Calculations on C15H12CdN4O4 in P-1, triclinic with r2SCAN+rVV10 yield an elastic constant (C45) of 6.1 GPa, an elastic constant (C46) of 2.5 GPa and an elastic constant (C56) of 5.5 GPa.